Computed values

- hexagonal TiMn2GaC2 [#194]: r2SCAN highest zone-centre vibrational wavenumber excluding the longitudinal-optical (LO) shift 631 cm⁻¹
- tetragonal Co3Ga2 [#139]: r2SCAN+rVV10 highest zone-centre vibrational wavenumber excluding the longitudinal-optical (LO) shift 258 cm⁻¹